Computed values

cubic Mo2NbTi in Fm-3m, (110) facet, d_slab = 6.7 Å; PET-MAD-S 1.6 (machine-learned potential); surface energy σ: 2.5 J/m^2
Ag2In3 in P4/mbm, (100) surface, 11.2 Å film; LDA (remark: doubtful: it includes the strain energy of another functional's geometry); surface energy σ: 0.7 J/m^2
cubic SnZnRhRu in F-43m, (110) facet, d_slab = 8.7 Å; HSE06 (remark: doubtful: it includes the strain energy of another functional's geometry); surface energy σ: 1.8 J/m^2
tetragonal CoFe4Si in P4/mmm, (101) facet, d_slab = 10.6 Å; MACE-MPA-0 (machine-learned potential); surface energy σ: 2.6 J/m^2
Y2LuScO6 in P21/c, (010) surface, 5.5 Å film; HSE06; surface energy σ: 1.4 J/m^2
orthorhombic CN in Pnnm, (010) facet, d_slab = 13.2 Å; r2SCAN; surface energy σ: 2.3 J/m^2
tetragonal InRh8 in I4/mmm, (100) facet, d_slab = 8.1 Å; WC (remark: doubtful: it includes the strain energy of another functional's geometry); surface energy σ: 2.6 J/m^2
orthorhombic WTi5Ge2Si2 in Cmmm, (100) facet, d_slab = 3.5 Å; HSEsol (remark: doubtful: it includes the strain energy of another functional's geometry); surface energy σ: 2.1 J/m^2
Ti2VSi2Ge in Cmmm, (010) surface, 10.7 Å film; vdW-DF-cx (remark: doubtful: it includes the strain energy of another functional's geometry); surface energy σ: 1.4 J/m^2
monoclinic Sr5BaO6 in C2/m, (010) facet, d_slab = 5.5 Å; rigid-ion Morse (force field); surface energy σ: 1.1 J/m^2
orthorhombic Cu5PtSc6 in Cmmm, (010) facet, d_slab = 20.5 Å; PET-OMat-S (machine-learned potential); surface energy σ: 1.2 J/m^2
monoclinic RuLa3Te in C2/m, (010) facet, d_slab = 6.5 Å; r2SCAN; surface energy σ: 0.9 J/m^2
Pb6S5Te in P2/m, (110) surface, 7.3 Å film; HSE06; surface energy σ: 0.3 J/m^2
V2GaC in R-3m, (11-20) surface, 4.4 Å film; PET-MAD-S 1.6 (machine-learned potential); surface energy σ: 2.7 J/m^2
monoclinic GaIn4PSb4 in Cm, (010) facet, d_slab = 6.7 Å; HISS (remark: doubtful: it includes the strain energy of another functional's geometry); surface energy σ: 0.6 J/m^2
Ir3Ni in P-6m2, (11-20) surface, 4.0 Å film; BLYP (remark: doubtful: it includes the strain energy of another functional's geometry); surface energy σ: 2.4 J/m^2